Simulation summary

Formula & Space group & System & Functional & Remark & Result & measured \\
\hline
CdGaAlS$_{4}$ & - & isolated sheet, in the unit cell of AlGaMgS$_{4}$ & PBE & doubtful & electron work function 6.48 eV & - \\
epsilon-tricobalt nitride & - & - & PBE & doubtful & ρ 8.146 g/cc & Co3N (hexagonal close-packed): density = 7.92 g/cm³ \\
SnTaS$_{2}$Se$_{2}$ & - & isolated sheet, +0.8% equibiaxial in-plane strain & revPBE & doubtful & electron work function 5.17 eV & - \\
Fe8Co7Pd & P4/mmm & - & PBE & - & density of electronic states g(E) within roughly 0.4 eV on either side of the Fermi level 0.753 states/eV per atom; spin polarization P close to the Fermi level -61.57 %; maximum local spin moment 2.905 μB & - \\
simple cubic germanium & - & - & optB88-vdW & doubtful: the k-mesh, or the interpolation on it, may be too coarse & Hill shear modulus 22.74 GPa; Young's modulus (Voigt–Reuss–Hill average) 60.47 GPa; elastic constant C$_{11}$ 134.5 GPa; elastic constant C$_{12}$ 21.37 GPa & Ge (Fd-3m): shear modulus = 54.5 GPa (isotropic aggregate from single-crystal elastic constants), Young's modulus = 132 GPa \\
TiZr$_{2}$HfN$_{4}$ & Pmm2, no. 25 & biaxial ε$_{∥}$ = +2%, (001) plane & r2SCAN & - & calculated E$_{g}$ 0.00 eV & - \\
zirconium(IV) silicate & Cm, no. 8 & - & r2SCAN & - & heat of formation -3.25 eV atom⁻¹ & ZrSiO4 (zircon, I41/amd): formation enthalpy = -2023.8 kJ/mol, or -3.4959 eV/atom (298 K) \\
zinc blende aluminium antimonide & - & +1.6% (001) biaxial strain, out-of-plane dimension fixed & PBEsol & - & mean nearest-neighbour distance 2.696 angstrom; shortest center-to-vertex distance in the Al coordination polyhedron 2.696 angstrom; longest center-to-vertex distance in the Al coordination polyhedron 2.696 angstrom & - \\
GaAl$_{7}$N$_{4}$P$_{4}$ & Pm, no. 6 & +4.5% shear, axes [010] and [001] & PET-OMat-S+D3(BJ) (machine-learned potential) & - & E$_{strained}$ − E$_{unstrained}$ 5.551 meV atom⁻¹; shear stress 2.631 GPa & - \\
ordered Ga$_{0.5}$Al$_{0.5}$Sb & R3m, no. 160 & - & PBEsol & - & ρ 4.876 g/cc; mean nearest-neighbour distance 2.655 angstrom; a-axis lattice constant 4.343 angstrom; lattice parameter c 21.28 angstrom; average distance from the Sb site to its 4 nearest neighbors 2.660 angstrom & - \\
barium aluminum tantalate & Fm$\bar{3}$m, no. 225 & - & PBEsol & - & lowest ω$_{opt}$(Γ) (< 0 if imaginary) 136.4 cm^-1; average high-frequency dielectric constant 4.712; polarization-averaged long-wavelength refractive index 2.171; birefringence n$_{∥}$ − n$_{⊥}$ relative to the optic axis 0.000 & - \\
NbNaS$_{2}$ & P6$_{3}$/mmc, no. 194 & - & HSE06@PBE & - & calculated E$_{g}$ 1.00 eV & - \\